Calculations on a vacancy on the Si sublattice next to Li at an interstitial site in quartz (SiO$_{2}$) [P3$_{2}$21] (charge -2, spin 1/2, about C1 symmetry, nucleus: Si with 4 O at 1.60 to 1.64 Å, 1.6 Å from the atom with the most spin) with HSE06 (remark: HSE06, which gave the structure, may spread the hole too far) yield a net spin within the atom's Voronoi cell of 0.003 electrons, a s-orbital spin population in the atom's PAW sphere of -0.003 electrons, an integrated p spin density inside the atomic PAW sphere of -0.003 electrons and a d contribution to the site's PAW-sphere spin magnetisation of 0.006 electrons.